Simulation summary

We ran r²SCAN on simple cubic BiBaO3 (under 6 GPa pressure) and found that its calculated E_gap is 0.00 eV.
When Ag4SeF2 (P2/m) is calculated with MS-B86bl, the calculated E_gap is 0.00 eV.
When Ni4Zr2HfGe4 (Immm) (-1% strain applied along the [100] axis) is calculated with HSE06, the calculated E_gap is 0.00 eV.
When VLiC2O6 (R-3) is calculated with r²SCAN, the calculated E_gap is 0.82 eV.
We ran HSE06 on Sn8Rh4LaCa3 (Cm) (under 1 GPa pressure) and found that its calculated E_gap is 0.00 eV.
When TaSnTiTe6 (P3m1) is calculated with SCAN+rVV10, the calculated E_gap is 0.00 eV.
When Mo8V (I4/mmm) is calculated with HSE06, the calculated E_gap is 0.00 eV.
When Zn2RhY3 (P4/mmm) is calculated with r2SCAN+rVV10, the calculated E_gap is 0.00 eV.
When ordered ZnTe0.5S0.25Se0.25 (Cm) is calculated with evGW0@r2SCAN, the calculated E_gap is 2.20 eV.
When C6H7ClO3 (P1) is calculated with HSE06+D3, the calculated E_gap is 6.68 eV.
When Nb3Ba4LiO12 (Im-3m) is calculated with r²SCAN, the calculated E_gap is 2.89 eV.
We ran HSE06 on rhombohedral FeBiO3 (R3c) (strained +1.8% in shear between [1-100] and [11-20]) and found that its calculated E_gap is 3.50 eV.